Crystal, Space group, Case, Functional, Remark, Result
hexagonal Al₃Cu₂Sr, "P6/mmm, #191", -, r2SCAN+rVV10, -, electronic density of states near the Fermi level (within about 0.2 eV) 0.291 states/eV per atom
tetragonal IrRu, "P4/mmm, #123", -, SCAN, -, electronic density of states near the Fermi level (within about 0.2 eV) 0.799 states/eV per atom; average electron speed at the Fermi level 7.660 10⁵ m/s
tetragonal CuMg₄Pd, "I422, #97", -, DFT-HSE06, doubtful, electronic density of states near the Fermi level (within about 0.2 eV) 0.373 states/eV per atom
tetragonal BaInSr₂, "I4/mmm, #139", -, HISS, -, electronic density of states near the Fermi level (within about 0.2 eV) 0.693 states/eV per atom; shear modulus (VRH average) 10.25 GPa; isotropic Young's modulus in the Voigt–Reuss–Hill (VRH) scheme 25.22 GPa; C11 31.66 GPa; C12 5.82 GPa; C13 11.89 GPa
Au5Ag, P-6m2, -, DFT-r2SCAN, -, electronic density of states near the Fermi level (within about 0.2 eV) 0.274 states/eV per atom; intraband plasma frequency ωp (isotropic average) 8.663 eV; Drude plasma frequency for light polarized in the basal plane 9.180 eV; Drude plasma energy ħω_p along the c axis 7.524 eV; ρ0λ averaged over transport directions 8.955 10⁻¹⁶ Ω m²; in-plane ρ0 × λ (⊥ c) 7.928 10⁻¹⁶ Ω m²
orthorhombic Hg₂MgSSe₂, "Immm, #71", cell parameters taken from MgCd₂SSe₂, DFT-r2SCAN, -, electronic density of states near the Fermi level (within about 0.2 eV) 0.263 states/eV per atom
orthorhombic AgKPdSr, "Amm2, #38", -, LAK, -, electronic density of states near the Fermi level (within about 0.2 eV) 0.275 states/eV per atom; average electron speed at the Fermi level 3.652 10⁵ m/s
hexagonal SnTi₂, "P6₃/mmc, #194", -, DFT (LDA), "doubtful: the average over energy may be far from the value at the Fermi level itself, and can even change the other way", electronic density of states near the Fermi level (within about 0.2 eV) 0.671 states/eV per atom
trigonal Hf₃S₄Te₂, "P3̄m1, #164", -, rVV10, -, electronic density of states near the Fermi level (within about 0.2 eV) 0.259 states/eV per atom; shear modulus (VRH average) 20.65 GPa; isotropic Young's modulus in the Voigt–Reuss–Hill (VRH) scheme 51.52 GPa; C11 101.6 GPa; C12 20.14 GPa; C13 12.78 GPa
orthorhombic Ge₄PbSn, "Imm2, #44", sheared by +6.75% between the [010] and [100] axes, vdW-DF-cx, -, electronic density of states near the Fermi level (within about 0.2 eV) 0.168 states/eV per atom; elastic strain energy 6.766 meV/atom; τ 1.087 GPa
tetragonal CaHfPt₂, "P4/mmm, #123", -, DFT-PBEsol, -, electronic density of states near the Fermi level (within about 0.2 eV) 0.529 states/eV per atom; average electron speed at the Fermi level 5.708 10⁵ m/s; shear modulus (VRH average) 42.27 GPa; isotropic Young's modulus in the Voigt–Reuss–Hill (VRH) scheme 112.2 GPa; C11 163.8 GPa; C12 97.86 GPa
Ni2CuIn, P4/mmm, -, SCAN, -, electronic density of states near the Fermi level (within about 0.2 eV) 0.350 states/eV per atom; average electron speed at the Fermi level 4.341 10⁵ m/s
rhombohedral Cu₅Sn, "R32, #155", -, optB88-vdW, -, electronic density of states near the Fermi level (within about 0.2 eV) 0.280 states/eV per atom
tetragonal Hf₂MnRh, "P4/mmm, #123", +1.6% [110] uniaxial strain, DFT-HSE06, -, electronic density of states near the Fermi level (within about 0.2 eV) 0.226 states/eV per atom; elastic strain energy 3.139 meV/atom; stress along the uniaxial loading direction (positive for tension) 3.826 GPa
hexagonal STi, "P6̄m2, #187", -, DFT-HSE06, -, electronic density of states near the Fermi level (within about 0.2 eV) 0.104 states/eV per atom
trigonal AsB₄N₂P, "P3m1, #156", at 6 gigapascals, TM, -, electronic density of states near the Fermi level (within about 0.2 eV) 0.091 states/eV per atom
tetragonal NiPtTiZn, "I4̄m2, #119", -, r2SCAN+rVV10, -, electronic density of states near the Fermi level (within about 0.2 eV) 0.428 states/eV per atom; average electron speed at the Fermi level 1.934 10⁵ m/s
orthorhombic Si₂V, "Fddd, #70", "under biaxial strain of -1.5% in the (100) plane, other dimensions fixed", DFT-PBEsol, -, electronic density of states near the Fermi level (within about 0.2 eV) 0.496 states/eV per atom; elastic strain energy 8.674 meV/atom; mean in-plane stress (negative in compression) -7.751 GPa
orthorhombic IrLaPt, "Imma, #74", cell parameters taken from LaIrNi, HSEsol, -, electronic density of states near the Fermi level (within about 0.2 eV) 0.465 states/eV per atom
tetragonal AgAuSn₄, "P4/mmm, #123", -, r2SCAN+SOC, -, electronic density of states near the Fermi level (within about 0.2 eV) 0.521 states/eV per atom
tetragonal ordered SrMg₀.₅Zn₀.₅, "P4/mmm, #123", -, PBEsol+SOC, -, electronic density of states near the Fermi level (within about 0.2 eV) 0.752 states/eV per atom; average electron speed at the Fermi level 4.270 10⁵ m/s; shear modulus (VRH average) 14.77 GPa; isotropic Young's modulus in the Voigt–Reuss–Hill (VRH) scheme 36.74 GPa; C11 39.23 GPa; C12 15.29 GPa
orthorhombic La₂NiSi₂Zn, "Pmm2, #25", -, r2SCAN+rVV10, -, electronic density of states near the Fermi level (within about 0.2 eV) 0.666 states/eV per atom
delta-NW, "P6̄m2, #187", sheared by +3.6% between the [11̄00] and [112̄0] axes, DFT-r2SCAN, -, electronic density of states near the Fermi level (within about 0.2 eV) 0.500 states/eV per atom; average electron speed at the Fermi level 7.268 10⁵ m/s; elastic strain energy 10.51 meV/atom; τ 9.008 GPa
tetragonal ordered AlSb₀.₅As₀.₅, "P4/mmm, #123", +1.2% [110] uniaxial strain, TM, -, electronic density of states near the Fermi level (within about 0.2 eV) 0.505 states/eV per atom; average electron speed at the Fermi level 6.149 10⁵ m/s; elastic strain energy 1.154 meV/atom; stress along the uniaxial loading direction (positive for tension) 1.657 GPa